{"compound": "gas-phase dissociative ionization e⁻ + SiCl3(OPh) → SiCl2(OPh)⁺ + Cl + 2 e⁻", "method": "PBE0-D3(BJ)//ωB97X-D3(BJ)", "remark": "not checked against measurements", "thermochemical threshold energy at 0 K [eV]": 12.02}
{"compound": "the gas-phase ion-pair formation e⁻ + VO(OiPr)3 → V(OiPr)3⁺ + O⁻ + e⁻", "method": "PBE0-D3(BJ)//ωB97X-D3(BJ)", "remark": "not checked against measurements", "thermochemical threshold energy at 0 K [eV]": 10.83}